With r2SCAN+rVV10, we obtain for the reaction Si-O + H2 → Si-H + H-O of one molecule with one Si-O bond in SiO2 (amorphous) (scission of a representative 1.63 Å bond, with 4 O around the attacked silicon and 2 Si subtending 142° at the leaving oxygen) (remark: this method missed its lab check on reaction energies; a learned potential made the glass) a ΔG_rxn (25 °C, each gas at 1 bar) of 1.93 eV, a ΔG_rxn (400 °C, each gas at 1 bar) of 2.41 eV and a ΔG_rxn (900 °C, each gas at 1 bar) of 3.05 eV.

With rev-vdW-DF2, we obtain for the reaction CH2* → CH* + H* on Ir(111) precovered with 7.8 CH per nm² (1.03 nm² cell) (remark: this method missed its lab check on clean surfaces' barriers; the clean surface's value is doubtful) a difference in gas-referenced transition-state energy between the covered and clean surfaces (covered − clean) of 0.51 eV.

Calculations on Al0.75Sc0.25N, layered hexagonal, buckling suppressed by constraint, La dopant on 16.7% of cation sites (0 GPa, Al28Sc12La8N48 quasirandom supercell, single configuration) with r2SCAN+rVV10 (remark: not checked against measurements) yield a unit-cell edge length a of 3.560 Å and a lattice constant c of 4.531 Å.

Calculations on the etch step Br2(g) → Br (on 1 O and 2 Sr) + Br (on 2 Sr) (Br2 breaking its Br-Br bond) on tetragonal SrTiO3(001) (clean, SrO-terminated) (periodic surface cell, 1.21 nm² in area) with rev-vdW-DF2//r2SCAN+rVV10 (remark: not checked against measurements) yield an E_TS − E_IS of 0.01 eV, a relative energy of the transition state, with the separated reactants as zero of -1.61 eV, a transition-state energy relative to the final state, E_TS − E_FS of 0.05 eV and an overall activation barrier (maximum energy increase from any state to a subsequent one) of 0.01 eV.